According to r2SCAN+D3(BJ), Cr substituting for V in WVS4 (P-3m1) (1 in 6) has a substitution energy E_sub of 1.07 eV.